First-principles data

PBEsol+DMFT run on TaV5Se4 [Cmmm] finished: calculated VBM–CBM gap = 0.00 eV
WC run on Rb2AuAgSe2 [C2/m] finished: heat of formation = -0.66 eV atom⁻¹